Computed values

At the PBE+D3(BJ) level, the (11-20) surface of GaN (space group R-3m) (6.3 Å film) (remark: doubtful: it includes the strain energy of another functional's geometry) shows a surface energy of 1.90 J/m².
At the DFT (PBEsol) level, the (100) Co$_2$NiSi$_6$ surface (space group I4/mmm, No. 139) (7.6 Å film) (remark: doubtful: it includes the strain energy of another functional's geometry) shows a surface energy of 1.90 J/m².
According to DFT (PBE), the (001) surface plane of titanium mononitride (TiN) (6.3 Å film) (remark: doubtful: it includes the strain energy of another functional's geometry) has a surface energy of 1.15 J/m².
According to PET-OMat-S (machine-learned potential), the (001) FePtSi$_2$ surface (space group P2$_1$, No. 4) (9.3 Å film) has a surface energy of 1.35 J/m².
At the DFT (PBEsol) level, the (101) ThCr2Si2-type LaCo$_2$P$_2$ surface (7.1 Å film) shows a surface energy of 1.49 J/m².
Experimentally, Pd (fcc, Fm-3m) has a mean surface energy of 2.1 J/m². According to MEAM (force field), the (110) surface plane of palladium (Pd) (4.2 Å film) has a surface energy of 1.65 J/m².
According to DFT (PBEsol), the (010) M'-yttrium orthotantalate surface (5.4 Å film) has a surface energy of 0.68 J/m².
According to DFT (PBE), the (110) surface plane of gallium(III) antimonide (GaSb) (13.2 Å film) has a surface energy of 0.45 J/m².
Experimentally, Al (fcc, Fm-3m) has a mean surface energy of 1.14 J/m². According to r2SCAN meta-GGA, the (001) surface plane of aluminium (Al) (8.1 Å film) has a surface energy of 1.14 J/m².
At the DFT (PBEsol) level, the (11$\bar{2}$0) surface plane of lanthanum oxyselenide (La$_2$O$_2$Se) (space group P$\bar{3}$m1, No. 164) (4.0 Å film) shows a surface energy of 0.79 J/m².
At the DFT (PBEsol) level, the (11-20) surface of ZrTe (space group P-6m2) (15.2 Å film) (remark: doubtful: it includes the strain energy of another functional's geometry) shows a surface energy of 1.25 J/m².
At the SevenNet-0 (machine-learned potential) level, the (010) Ta$_5$NbC$_6$ surface (space group C2/m, No. 12) (14.3 Å film) shows a surface energy of 2.76 J/m².
According to SevenNet-0 (machine-learned potential), the (010) Ga$_2$AlAs$_2$Sb surface (space group Imm2, No. 44) (10.3 Å film) has a surface energy of 0.48 J/m².
As measured, ZrO2 (amorphous) has a mean surface energy of 0.7 J/m² (surface enthalpy, derived from experimental data). According to DFT-LDA, the (100) surface of ZrO2 (space group Pca21) (5.2 Å film) has a surface energy of 1.56 J/m².
At the PET-OMat-S (machine-learned potential) level, the (11$\bar{2}$0) surface plane of lithium iron dioxide (LiFeO$_2$) (space group R$\bar{3}$m, No. 166) (8.4 Å film) shows a surface energy of 1.50 J/m².
At the SevenNet-0 (machine-learned potential) level, the (110) surface of AlBAs2 (space group C2/m) (7.0 Å film) shows a surface energy of 0.68 J/m².
According to optB86b-vdW, the (100) surface of TiTaGe2Si2 (space group C2) (8.6 Å film) (remark: doubtful: it includes the strain energy of another functional's geometry) has a surface energy of 1.89 J/m².
According to DFT-LDA, the (110) fluorite-type cobalt disilicide surface (space group Fm$\bar{3}$m, No. 225) (3.8 Å film) (remark: doubtful: it includes the strain energy of another functional's geometry) has a surface energy of 2.00 J/m².
At the r2SCAN meta-GGA level, the (010) InAl$_2$Sb$_3$ surface (space group Imm2, No. 44) (20.2 Å film) shows a surface energy of 0.64 J/m².
At the r2SCAN meta-GGA level, the (10$\bar{1}$0) rhombohedral trinickel carbide surface (3.9 Å film) (remark: doubtful: it includes the strain energy of another functional's geometry) shows a surface energy of 2.49 J/m².
At the DFT (PBE) level, the (100) TeSe surface (space group C2, No. 5) (16.7 Å film) shows a surface energy of 0.40 J/m².
According to MACE-MPA-0 (machine-learned potential), the (001) surface of monoclinic HfO2 (space group P21/c) (10.4 Å film) has a surface energy of 1.19 J/m².
According to LAK, the (11$\bar{2}$0) Al$_2$AsSb surface (space group R3m, No. 160) (8.5 Å film) (remark: doubtful: it includes the strain energy of another functional's geometry) has a surface energy of 0.68 J/m².
According to PBEsol+D3, the (010) surface plane of cadmium orthosilicate (Cd$_2$SiO$_4$) (space group Pbam, No. 55) (4.9 Å film) (remark: doubtful: it includes the strain energy of another functional's geometry) has a surface energy of 1.78 J/m².